Calculated properties

We ran rev-vdW-DF2 on a (110)-oriented surface of Pb2TeS [P4/mmm, tetragonal] (9.4 Å thin film) and found that its E_vac − E_CBM is 4.3 eV.